Calculated properties

## α-quartz SiO2(10-10) with 7.6 vicinal silanols per nm², reaction O-H* + AlMe3 → O-AlMe2* + CH4 (first ligand exchange), 1.31 nm² cell
rev-vdW-DF2//r2SCAN+rVV10 results
remark: r2SCAN+rVV10 missed its lab check on barriers
surface reaction barrier from the adsorbed reactant, E_act: 0.34 eV
apparent barrier referenced to separated reactants: -0.59 eV
ΔE‡_rev (adsorbed products): 2.15 eV

## AlN(10-10) surface, no adsorbates or surface termination groups, reaction TiCl4 → TiCl3* + Cl* (dissociative adsorption), surface cell area 0.93 nm²
RPBE//r2SCAN+rVV10 results
remark: r2SCAN+rVV10 missed its lab check on barriers; other bonds change too; the saddle covers only part of the step
reaction barrier referenced to the starting point of the path: 1.02 eV
apparent barrier referenced to separated reactants: -1.86 eV
energy barrier of the reverse step: 0.68 eV

## hydroxylated anatase TiO2(001) with 4.7×10¹⁴ cm⁻² terminal OH groups, reaction O-H* + (O)2Ti(NMe2)2* → (O)3Ti(NMe2)* + HNMe2 (later ligand exchange; following O-H* + Ti(NMe2)4 → O-Ti(NMe2)3* + HNMe2 and then O-H* + O-Ti(NMe2)3* → (O)2Ti(NMe2)2* + HNMe2; the grafted Ti is bonded to two O of the surface), surface cell area 1.28 nm²
rev-vdW-DF2//r2SCAN+rVV10 results
remark: r2SCAN+rVV10 missed its lab check on barriers; a lower path may exist; the proton has already passed before the step; the starting fragment isn't quite the equation's
ΔE‡ (from an intermediate): 0.63 eV

## amorphous Si3N4 substrate covered with NH2 at 4.3 per nm² and NH at 4.3 per nm², etch step (*N)2SiF2 + HCl(g) → (*N)SiClF2 + *NH (HCl breaking the Si-N back bond; once the site has reacted with 1 HF), fourfold-coordinated Si, initially 1.59/1.60 Å from its F neighbors and 1.71/1.73 Å from its N neighbors, 1.71 Å bond dissociates, 1.16 nm² simulation cell
RPBE//r2SCAN+rVV10 results
remark: r2SCAN+rVV10 missed its lab check on barriers; a higher saddle may lie on the way; a proton is already shared or passed in the adsorbed state; its edge-sharing tetrahedra may be unusually reactive; one patch of a glass that a learned potential made; one site of one small amorphous model; the saddle covers only a later part of the step; the saddle may be that of another motion; the surface is metastable, as it has a lower form
E(TS) − E(adsorbed reactants): 1.45 eV

## otherwise hydrogen-terminated Si(001)-2×1 surface, reaction F* + H* → HF(g) (recombinative desorption) at facing atoms of two dimer rows (Si-F and Ge-H), 2.36 nm² surface cell
r2SCAN+rVV10 results
remark: this method missed its lab check on barriers; a state with two lone dangling bonds may have a lower, spin-polarized form
reaction barrier: 2.97 eV
ΔE‡_rev (adsorbed products → TS): 0.06 eV
overall barrier Eb (biggest climb from any state to a downstream state, up to and including desorption): 3.07 eV

## Ge(110), with one H on each top Ge atom, etch step (*Ge)(*GeH)2Ge• + Cl2(g) → (*Ge)(*GeH)2GeCl + Cl(g) (the dangling bond taking Cl from Cl2), 1.36 nm² cell
r2SCAN+rVV10 results
remark: this method missed its lab check on barriers; no saddle was found; semilocal DFT tends to lower or remove radicals' barriers; the barrier from the intact adsorbed state is unknown
kinetic barrier from the starting point of the reaction pathway: 0.00 eV

## otherwise bare InN(10-10), reaction Al(CH3)2* → AlCH3* + CH3* (decomposition of an adsorbed fragment; the group's CH3 moves to a surface In atom that is three or more bonds from its site, and its Al atom bonds to a surface N atom that is two bonds from its site) at two bonded surface atoms (In-H and N-Al(CH3)2), surface cell area 1.61 nm²
HSE06-D3(BJ)//r2SCAN+rVV10 results
remark: r2SCAN+rVV10 missed its lab check on barriers
forward activation energy, maximum minimum-to-transition-state rise: 0.14 eV
energy barrier of the reverse step: 0.43 eV

## bare monoclinic ZrO2(001), etch step *ZrBr + HBr(g) → *ZrBr-Br + H (on 1 O), where Br is shared with Zr (HBr splitting its H-Br bond; once the site has reacted with 1 HBr), 1.07 nm² cell
HSE06-D3(BJ)//r2SCAN+rVV10 results
remark: not checked against measurements; a lower path may exist; the saddle may be that of another motion; the surface is metastable, as it has a lower form
E(TS) − E(adsorbed reactants): 0.21 eV
ΔE‡ measured from the separated reactants: -0.34 eV
Ea (reverse): 1.14 eV
ΔE‡_overall (maximum of Ej − Ei with state j after state i): 0.21 eV

## clean 2×1-reconstructed Si(001), reaction SiHCl3(g) → SiCl3* + H* (dissociative adsorption) at facing atoms of two dimer rows (bare Si and bare Si), 2.36 nm² surface cell
HSE06-D3(BJ)//r2SCAN+rVV10 results
remark: r2SCAN+rVV10 missed its lab check on barriers; a bare dimer is flat rather than buckled in some state; a spin crossing wasn't calculated
E(TS) − E(adsorbed reactants): 0.91 eV
E(TS) − E(separated reactants): 0.31 eV
Ea (reverse): 2.65 eV
largest energy rise from any state to any later state along the reaction coordinate: 0.91 eV

## GaN(0001) with 0.75 ML OH and 0.25 ML H2O on the uppermost Ga atoms (ML per top Ga), reaction O-H* + InMe3 → O-InMe2* + CH4 (first ligand exchange), surface cell area 1.05 nm²
ωB97M-V//r2SCAN+rVV10 results
remark: r2SCAN+rVV10 missed its lab check on barriers; other bonds change too; the polar slab has an unscreened field
surface reaction barrier from the adsorbed reactant, E_act: 0.44 eV
apparent barrier referenced to separated reactants: -0.50 eV
ΔE‡_rev (adsorbed products): 1.81 eV
max(Ej − Ei) over all states i and later states j of the reaction path, including the desorbed state: 0.44 eV

## H-passivated Si0.25Ge0.75(001)-2×1, except at the reaction site, reaction Cl* + H* → HCl(g) (recombinative desorption) at neighbouring atoms of two dimers in one row (Si-Cl and Si-H), surface cell area 2.51 nm²
rev-vdW-DF2//r2SCAN+rVV10 results
remark: r2SCAN+rVV10 missed its lab check on barriers; a lower path may exist; one random arrangement of the alloy
ΔE‡: 2.75 eV
ΔE‡_rev (adsorbed products): -0.10 eV
max(Ej − Ei) over all states i and later states j of the reaction path, including the desorbed state: 3.09 eV

## a-Si:H (10% H, H12Si108 cell), reaction Si-Si + CH3OH → Si-OCH3 + H-Si of one molecule with one Si-Si bond, at a 2.36 Å bond chosen as representative, where the Si under attack is bound to 4 Si and the departing Si to 4 Si, the latter's back bonds at 88°, 102° and 111° to the bond
PBE0-D3(BJ) on r2SCAN+rVV10 geometries results
remark: barely checked against measurements; a learned potential made the glass; probably about 0.2 eV too low, to judge by coupled cluster on molecules; the highest of 3 saddles
activation energy Ea from the lowest-energy pre-reaction state at the bond: 3.02 eV